Simulation summary

Calculations on trigonal Si3CSn2 (space group P3m1) ((0001) biaxial strain, ε = +4.5%) with r2SCAN (remark: doubtful: the average over energy may be far from the value at the Fermi level itself, and can even change the other way) yield a density of states within about 0.2 eV of the Fermi level of 0.079 states/eV per atom.
With r2SCAN+rVV10, we obtain for trigonal TiMoS3Te (space group P3m1) (constrained to the ZrMoS3Te lattice) a density of states within about 0.2 eV of the Fermi level of 0.448 states/eV per atom.
Calculations on BePbAs2 (space group R3m) (-2.4% uniaxial strain along [11-20]) with PBE yield a density of states within about 0.2 eV of the Fermi level of 0.130 states/eV per atom, an energy relative to the unstrained cell of 3.707 meV/atom and a uniaxial stress, positive in tension of -1.977 GPa.
With r2SCAN+rVV10, we obtain for TlNaO (space group P4/nmm) a density of states within about 0.2 eV of the Fermi level of 0.304 states/eV per atom.
Calculations on tetragonal SrFeCO2 (space group P4/mmm) (+0.75% [001] uniaxial strain) with r2SCAN+rVV10 yield a density of states within about 0.2 eV of the Fermi level of 0.227 states/eV per atom, a spin polarisation near the Fermi level of 14.95 % and a largest spin moment on one atom of 2.924 μB.
Calculations on orthorhombic Ta-Ru-Ir-Co compound TaRuIrCo (space group Pmmm) (+0.8% [100] uniaxial strain) with r2SCAN yield a density of states within about 0.2 eV of the Fermi level of 0.796 states/eV per atom, a mean Fermi velocity of 4.050 10⁵ m/s, an energy relative to the unstrained cell of 0.628 meV/atom and a uniaxial stress, positive in tension of 1.888 GPa.
With PBE, we obtain for ZrRuC (space group P-62m) (-1.2% biaxial strain in the (11-20) plane) a density of states within about 0.2 eV of the Fermi level of 0.516 states/eV per atom, an energy relative to the unstrained cell of 5.551 meV/atom and a mean in-plane stress, positive in tension of -5.471 GPa.
Calculations on InGaP2 (space group R-3m) with LDA yield a density of states within about 0.2 eV of the Fermi level of 0.551 states/eV per atom and a mean Fermi velocity of 7.203 10⁵ m/s.